Calculated properties

transition-state theory on PBE0-D3(BJ) run on gas-phase reaction Pt(MeCp)Me3 + H2O → PtMe3(OH) + MeCpH (remark: not checked against measurements; the saddle lies below the separated products; a structure keeps a stray imaginary mode; the barrier from the reactants' complex may be much higher) finished: log10 of the effective first-order rate constant in s⁻¹ for 100 Pa of coreactant at 200 °C = -8.9, log10 of the effective first-order rate constant in s⁻¹ for 100 Pa of coreactant at 300 °C = -6.3, log10 of the effective first-order rate constant in s⁻¹ for 100 Pa of coreactant at 400 °C = -5.0
optB88-vdW on rev-vdW-DF2 geometries run on pristine Cu(111), ordered monolayer of the thiol C6HF5S (R-SH → RS* + ½ H2, R = pentafluorophenyl), grafting density 2.6 molecules/nm², 1 per simulation cell (remark: this kind of calculation missed its lab check; without the metal adatoms that real thiolates bind; such changes were mostly too negative; noisy by about 0.05 eV) finished: Φ_coated − Φ_uncoated = 0.18 eV